DFT results

dimanganese phosphide (P4/nmm, #129) by DFT (r2SCAN) (remark: not the ground state; doubtful) => elastic constant C44 70.01 GPa, VRH Poisson's ratio 0.294
KLi2SbS4 (I-42m, #121) by PET-OMat-S (machine-learned potential) => elastic constant C44 13.69 GPa, maximum phonon frequency at Γ (simulation cell) 366.9 cm-1, VRH Poisson's ratio 0.284, longitudinal acoustic velocity (polycrystalline average) 3.961 km/s, v_t (polycrystal) 2.175 km/s, θ_D from elastic constants 247.7 K
Cd5S2Se2Te (I-4m2, #119) by Stillinger-Weber (force field) => elastic constant C44 35.45 GPa, VRH Poisson's ratio 0.259, longitudinal acoustic velocity (polycrystalline average) 4.138 km/s, v_t (polycrystal) 2.359 km/s, θ_D from elastic constants 258.1 K
Cd2AsCl (I-42d, #122) by PET-OMAD-S (machine-learned potential) => elastic constant C44 13.06 GPa, VRH Poisson's ratio 0.382
CaZnO2 (P4/mmm, #123) by hybrid DFT (HSE06) => elastic constant C44 18.64 GPa, VRH Poisson's ratio 0.313, longitudinal acoustic velocity (polycrystalline average) 6.415 km/s, v_t (polycrystal) 3.349 km/s, θ_D from elastic constants 482.4 K
TlHF2 (R-3m, #166) by vdW-DF3-opt2 => elastic constant C44 0.04 GPa
RuGe2 (I4/mcm, #140) by SevenNet-l3i5 (machine-learned potential) => elastic constant C44 11.58 GPa, maximum phonon frequency at Γ (simulation cell) 277.0 cm-1, VRH Poisson's ratio 0.423, longitudinal acoustic velocity (polycrystalline average) 4.880 km/s, v_t (polycrystal) 1.785 km/s, θ_D from elastic constants 240.5 K
C11b FeAl2 by DFT (PBEsol) => elastic constant C44 172.9 GPa, VRH Poisson's ratio 0.203, longitudinal acoustic velocity (polycrystalline average) 7.996 km/s, v_t (polycrystal) 4.883 km/s, θ_D from elastic constants 692.2 K
MgCd2S2Se (I-4m2, #119) by PET-OMAD-S (machine-learned potential) => elastic constant C44 23.13 GPa, VRH Poisson's ratio 0.369, longitudinal acoustic velocity (polycrystalline average) 4.202 km/s, v_t (polycrystal) 1.915 km/s, θ_D from elastic constants 219.7 K
HgAl4As4Se (R3m, #160) by PET-OMAD-S+D3(BJ) (machine-learned potential) => elastic constant C44 27.48 GPa, VRH Poisson's ratio 0.304, longitudinal acoustic velocity (polycrystalline average) 4.737 km/s, v_t (polycrystal) 2.515 km/s, θ_D from elastic constants 293.6 K
LiZnPSe4 (I-4, #82) by MACE-MPA-0 (machine-learned potential) => elastic constant C44 13.42 GPa, VRH Poisson's ratio 0.301, longitudinal acoustic velocity (polycrystalline average) 3.084 km/s, v_t (polycrystal) 1.644 km/s, θ_D from elastic constants 184.5 K
HfZrMoIr (P4mm, #99) by DFT (PBEsol) => elastic constant C44 73.98 GPa
CaRh3InGe (P-6m2, #187) by PET-MAD-S 1.6 (machine-learned potential) => elastic constant C44 59.04 GPa, VRH Poisson's ratio 0.316, longitudinal acoustic velocity (polycrystalline average) 4.888 km/s, v_t (polycrystal) 2.536 km/s, θ_D from elastic constants 318.9 K
NbPtCu2 (P4/mmm) by SevenNet-l3i5 (machine-learned potential) (remark: doubtful: it relaxed to a cell whose proportions differ from the given one's by over 8%) => elastic constant C44 40.85 GPa, VRH Poisson's ratio 0.386, longitudinal acoustic velocity (polycrystalline average) 4.021 km/s, v_t (polycrystal) 1.736 km/s, θ_D from elastic constants 238.6 K
SrZrAg2Zn2 (P-3m1, #164) by PET-OMAD-S (machine-learned potential) => elastic constant C44 15.80 GPa, VRH Poisson's ratio 0.307, longitudinal acoustic velocity (polycrystalline average) 3.696 km/s, v_t (polycrystal) 1.948 km/s, θ_D from elastic constants 234.1 K
Ca2PtSn (P4/mmm, #123) by PET-OMAD-S (machine-learned potential) => elastic constant C44 36.24 GPa, VRH Poisson's ratio 0.258, longitudinal acoustic velocity (polycrystalline average) 3.574 km/s, v_t (polycrystal) 2.043 km/s, θ_D from elastic constants 236.1 K
BaRhAsO6 (P312) by DFT (PBEsol) => elastic constant C44 35.56 GPa, maximum local spin moment 0.891 μB, VRH Poisson's ratio 0.325, longitudinal acoustic velocity (polycrystalline average) 5.468 km/s, v_t (polycrystal) 2.787 km/s, θ_D from elastic constants 384.5 K
Cs2YLuS4 (P-3m1, #164) by PET-MAD-S 1.6+D3(BJ) (machine-learned potential) => elastic constant C44 28.10 GPa, VRH Poisson's ratio 0.240, longitudinal acoustic velocity (polycrystalline average) 4.221 km/s, v_t (polycrystal) 2.467 km/s, θ_D from elastic constants 268.8 K
silver indium ditelluride (I-42m, #121) by PET-MAD-S 1.6+D3(BJ) (machine-learned potential) => elastic constant C44 0.49 GPa, maximum phonon frequency at Γ (simulation cell) 212.3 cm-1, VRH Poisson's ratio 0.377
FeIn3 (P42/mnm, #136) by PET-OMat-S (machine-learned potential) => elastic constant C44 52.83 GPa, VRH Poisson's ratio 0.278, longitudinal acoustic velocity (polycrystalline average) 4.066 km/s, v_t (polycrystal) 2.256 km/s, θ_D from elastic constants 270.1 K
Zr2WMo3N6 (P312, #149) by PET-OMat-S (machine-learned potential) => elastic constant C44 218.0 GPa, VRH Poisson's ratio 0.249, longitudinal acoustic velocity (polycrystalline average) 7.473 km/s, v_t (polycrystal) 4.317 km/s, θ_D from elastic constants 645.6 K
YCu4Zn2 (I4/mmm, #139) by SevenNet-0 (machine-learned potential) => elastic constant C44 21.37 GPa, VRH Poisson's ratio 0.380, longitudinal acoustic velocity (polycrystalline average) 4.327 km/s, v_t (polycrystal) 1.904 km/s, θ_D from elastic constants 259.2 K
Ru2Ni (P-62m, #189) by MACE-MPA-0 (machine-learned potential) => elastic constant C44 116.4 GPa, VRH Poisson's ratio 0.301, longitudinal acoustic velocity (polycrystalline average) 6.374 km/s, v_t (polycrystal) 3.403 km/s, θ_D from elastic constants 481.4 K
ZrNbMo (I4mm, #107) by DFT (PBEsol) => elastic constant C44 -3.91 GPa, free-carrier plasma energy averaged over all directions 5.348 eV, in-plane Drude plasma frequency 5.816 eV, bare c-axis plasma frequency ω_p,c 4.260 eV, direction-averaged ρλ 7.605 10⁻¹⁶ Ω m², (ρλ)_ab 6.514 10⁻¹⁶ Ω m²